Simulation summary

HfFe2Pd9 (space group P4/mmm) by r²SCAN => resistivity times mean free path along worst axis 26.8 ×10⁻¹⁶ Ω m², spin polarisation of current 51 %
As (arsenic) (space group P-3m1) by r2SCAN+rVV10 => resistivity times mean free path along worst axis 96.5 ×10⁻¹⁶ Ω m²
CaPt2ZnGa (space group I-4m2) by r²SCAN => resistivity times mean free path along worst axis 12.9 ×10⁻¹⁶ Ω m²
Ru4IrGa5 (space group P4/mmm) by r²SCAN => resistivity times mean free path along worst axis 11.5 ×10⁻¹⁶ Ω m², spin polarisation of current 0.0 %
TaIrSi (space group Pnma) by r²SCAN => resistivity times mean free path along worst axis 62.7 ×10⁻¹⁶ Ω m²
La5Mg4Al (space group P4/mmm) by r²SCAN => resistivity times mean free path along worst axis 71.7 ×10⁻¹⁶ Ω m², spin polarisation of current -13 %
CrAu6Zn (space group P4/mmm) by r²SCAN => resistivity times mean free path along worst axis 14.3 ×10⁻¹⁶ Ω m²
Y2TiGe2 (space group P4/mbm) by r²SCAN => resistivity times mean free path along worst axis 72.4 ×10⁻¹⁶ Ω m²
NaCuCrS3 (space group P2_1/m) by r²SCAN => resistivity times mean free path along worst axis 530 ×10⁻¹⁶ Ω m², spin polarisation of current 14 %
SrMg2PtGa (space group I4mm) by r²SCAN => resistivity times mean free path along worst axis 12.8 ×10⁻¹⁶ Ω m²
CaY2Mg (space group P4/mmm) by r²SCAN => resistivity times mean free path along worst axis 43.5 ×10⁻¹⁶ Ω m²
V2Ni9Ag (space group P4/mmm) by r²SCAN => resistivity times mean free path along worst axis 64.3 ×10⁻¹⁶ Ω m²
Rh5Zn4Al (space group P4/mmm) by r²SCAN => resistivity times mean free path along worst axis 13.3 ×10⁻¹⁶ Ω m²
FeNiRh (space group Imm2) by r²SCAN => resistivity times mean free path along worst axis 14.4 ×10⁻¹⁶ Ω m², spin polarisation of current 78 %
YRh2B (space group Cmcm) by r²SCAN => resistivity times mean free path along worst axis 27.7 ×10⁻¹⁶ Ω m²
Yb2Au3In5 (space group Cmc2_1) by r²SCAN => resistivity times mean free path along worst axis 42.3 ×10⁻¹⁶ Ω m²